DFT (PBEsol) gives tetragonal Au6NbZn (P4/mmm) a ΔHf of 0.0 eV/atom. OFR2 predicts that tetragonal AlPdPt2 (P4/mmm) has a ΔHf of -0.7 eV/atom. rMS-RPBEl predicts that CoIn2PbO6 (R3) (remark: doubtful: it includes the strain energy of another functional's geometry) has a ΔHf of -1.0 eV/atom. DFT (r2SCAN) predicts that monoclinic Nb5SSe3 (Cm) has a ΔHf of -0.9 eV/atom. optB88-vdW predicts that hexagonal CoGeSi (P63/mmc) (remark: doubtful: it includes the strain energy of another functional's geometry) has a ΔHf of 0.3 eV/atom. PET-OMat-S (machine-learned potential) predicts that orthorhombic Co4La3LuSn2 (Amm2) has a ΔHf of -0.3 eV/atom. WC predicts that rhombohedral ordered Hg0.2Zn0.8S0.4Te0.6 (R3m) (remark: doubtful: it includes the strain energy of another functional's geometry) has a ΔHf of -0.4 eV/atom. DFT (PBEsol) predicts that tetragonal Co2Hf2InIr2Sn (P-4m2) has a ΔHf of -0.4 eV/atom. DFT (r2SCAN) gives Cd3Zn2Te5 (R3m) a ΔHf of -0.5 eV/atom. DFT (r2SCAN) predicts that tetragonal Fe3Ni3Pt2 (P-4m2) has a ΔHf of -0.2 eV/atom. WC predicts that rhombohedral ordered Hg0.4Cd0.6Se0.6Te0.4 (R3m) (remark: doubtful: it includes the strain energy of another functional's geometry) has a ΔHf of -0.3 eV/atom. DFT (LDA) gives trigonal BiHInK (P3m1) a ΔHf of -0.3 eV/atom.